Computed values

NaAlO2 [Pna21], (110) surface by r²SCAN+rVV10 (remark: may be polar) → surface energy γ 1.66 J/m^2